Calculations on a surface W atom (bonded to 10 W, and to Cl of the adsorbate; level with the adsorbate-free surface's top heavy atom; one of 4 alike) beside the adsorbed product of the step BCl3 → BCl2* + Cl* on bare W(110) (coverage 0.88 per nm²) with r2SCAN+rVV10 (remark: the product may have lower forms) yield a lower end of the W–W bond-length range of 2.69 Å, a maximum W–W bond length of 3.20 Å and a tungsten–chlorine bond distance to the adsorbate of 2.57 Å.